## anatase-phase TiO2 with 2 Al substituted for Ti and 1 O atom removed in a cell of 12 formula units, relaxed to zero stress, lowest-energy configuration sampled
PBEsol results
remark: the same calculation in r2SCAN+rVV10 missed its lab check; these methods wrongly put other TiO2 phases below rutile
energy relative to rutile: -75.3 meV per formula unit

## anatase TiO2 with 1 Be for Ti and 2 Ta for Ti in 16 formula units, lowest arrangement found, stress-free
r²SCAN+rVV10 results
remark: this method missed its lab check; the rutile cell is partly reconstructed; the rutile cell can't hold a distortion that may lower it; these methods wrongly put other TiO2 phases below rutile
energy relative to rutile: 36.6 meV per formula unit

## brookite-type TiO2 in which hafnium replaces 3 of the titanium atoms in 8 formula units, one special quasirandom structure, stress-free
PBEsol results
remark: the same calculation in r2SCAN+rVV10 missed its lab check; these methods wrongly put other TiO2 phases below rutile; the brookite cell's phonons weren't tested
energy relative to rutile: -37.9 meV per formula unit

## α-PbO2-type TiO2 with 1 Mg for Ti and 2 F for O in 16 formula units, lowest arrangement found, stress-free
LDA results
remark: the same calculation in r2SCAN+rVV10 missed its lab check; these methods wrongly put other TiO2 phases below rutile; the α-PbO2-type cell's phonons weren't tested
energy relative to rutile: -20.7 meV per formula unit

## brookite-type TiO2 in which tin replaces 7 of the titanium atoms in 8 formula units, one special quasirandom structure, stress-free
r²SCAN+rVV10 results
remark: this method missed its lab check; these methods wrongly put other TiO2 phases below rutile; the brookite cell's phonons weren't tested
energy relative to rutile: 169.6 meV per formula unit

## anatase TiO2 with 1 Be for Ti and 1 interstitial Be in 8 formula units, lowest arrangement found, stress-free
PBEsol results
remark: the same calculation in r2SCAN+rVV10 missed its lab check; the rutile cell is partly reconstructed; these methods wrongly put other TiO2 phases below rutile
energy relative to rutile: 109.7 meV per formula unit

## α-PbO2-type TiO2 with 4 Al for Ti and 2 O vacancies in 12 formula units, one special quasirandom structure, stress-free
r²SCAN+rVV10 results
remark: this method missed its lab check; the α-PbO2-type cell is partly reconstructed; these methods wrongly put other TiO2 phases below rutile; the α-PbO2-type cell's phonons weren't tested
energy relative to rutile: -19.1 meV per formula unit

## anatase polymorph of TiO2 with 1 Zn and 2 Sb incorporated substitutionally at Ti sites for every 8 formula units, relaxed to zero stress, lowest-energy configuration sampled
HSE06 on r²SCAN+rVV10 geometries results
remark: the same calculation in r2SCAN+rVV10 missed its lab check; these methods wrongly put other TiO2 phases below rutile
energy relative to rutile: 20.2 meV per formula unit